Formula; Space group; System; Theory; Remark; Result
amorphous In-Ga-Zn-O (In:Ga:Zn = 2:1:1); -; O atom (bonded to 1 Ga and 2 Zn at 1.82 to 1.89 Å), undefected host, quenched structure no. 2; LAK on r²SCAN geometries; "such values missed their lab check; a learned potential made the glass"; ¹⁷O quadrupole coupling constant (C_Q) 4.95 MHz
the gas-phase reaction GeCl2(OiPr)2 → GeCl(OiPr)2 + Cl; -; -; a collision-limit estimate on ωB97M-V//PBE0-D3(BJ); not checked against measurements; "maximum possible log10 k∞ at 200 °C, k∞ in s⁻¹ -25.6; maximum possible log10 k∞ at 300 °C, k∞ in s⁻¹ -18.1; maximum possible log10 k∞ at 400 °C, k∞ in s⁻¹ -12.8"
HCN adsorbed on the silicon-terminated (021) face of the C49 polymorph of TiSi2 (a axis shortest, b axis longest); -; -; r²SCAN+rVV10//rev-vdW-DF2; the same calculation in rev-vdW-DF2 missed its lab check; "Ead (negative = bound) -2.01 eV; E_f [CH4(g)/NH3(g)/H2(g) reference] 1.57 eV"
amorphous-phase Si2N2O; -; reaction Si-O + H2O → Si-OH + H-O of one molecule with one Si-O bond, for one 1.63 Å Si–O bond selected for low transition-state energy, attacked Si coordinated by 3 O and 1 N, leaving O by 2 Si, Si–O–Si angle 122°; rev-vdW-DF2 on r²SCAN+rVV10 geometries; "not checked against measurements; a learned potential made the glass"; energy of the unreacted molecule adjacent to the bond vs. the isolated molecule and guest-free glass -0.60 eV
monatomic fluorine adsorbed on the (110) facet of gamma-phase TiAl terminated by aluminum atoms; -; -; rev-vdW-DF2; -; shortest F–Al bond length between adsorbate and surface 1.89 Å
Rh(111) with 9.1 F per nm² on its terrace; -; etch step *RhF + *F → RhF2(g) (the Rh is an adatom, and takes F from the terrace), 0.99 nm² cell; rev-vdW-DF2//r²SCAN+rVV10; "not checked against measurements; another form of the site takes a further ligand with no barrier; its electronic state is in doubt; r2SCAN+rVV10's magnetism here may be an artefact"; "activation energy 0.01 eV; Ea,rev (from the adsorbed products) 0.96 eV"
dissociation of CrOF2 into CrF2 and O in the gas phase; -; -; ωB97M-V//ωB97X-D3(BJ); "not checked against measurements; unsure, as CCSD(T) disagrees"; BDE at 0 K 4.58 eV
interstitial Mg in organosilicate glass (SiCOH) with a methyl-to-Si ratio of 1; -; mean over the most stable site of each cell; HSE06 on r²SCAN geometries; "not checked against measurements; the glass is a bond-switching model"; transition level ε(2+/0) measured from the VBM 3.73 eV
hexagonal gallium nitride; P63mc, hexagonal; substitutional Bi on the N site at the (11-20) prismatic stacking fault, 1/2[1-101] shift, net charge 0 in units of the elementary charge; PBEsol on r²SCAN geometries; not checked against measurements; segregation energy at the site closest to the fault plane (negative = bound) -1.339 eV
one HF molecule on a suspended pristine bilayer of hexagonal SiO2; -; -; r²SCAN+rVV10; r2SCAN+rVV10 missed its lab check on the few such cases measured; "E_ads (physisorption, negative = bound) -0.227 eV; energy at the in-pore minimum relative to the free gas -0.43 eV; activation barrier Ea for the physisorbed species to penetrate the sheet 0.149 eV; ΔE‡ (in-pore well → highest point of the path through) 0.35 eV"
Si0.5Ge0.5(100) with 19.6 O atoms per nm² adsorbed onto its 2×1 phase of doubly H-occupied dimers (one H on each atom); -; removal of one surface atom as SiH(g), 1.23 nm² surface cell; r²SCAN+rVV10; "not checked against measurements; a rebuilt layer, which a real surface needn't reach; an upper bound; one random arrangement of the alloy"; lowest removal energy found among the sites, with any ligands supplied by the surface 7.93 eV
amorphous In-Ga-Zn-O (In:Ga:Zn = 4:1:1); -; "O atom (bonded to 2 In and 1 Ga; 2.25 Å from the defect) at interstitial H (charge +1; as a hydroxyl; nearest metals In at 2.5 Å, In at 2.6 Å, In at 2.8 Å, Ga at 3.1 Å and In at 3.1 Å)"; LAK on r²SCAN geometries; "such values missed their lab check; a learned potential made the glass"; ¹⁷O quadrupole coupling constant (C_Q) 3.82 MHz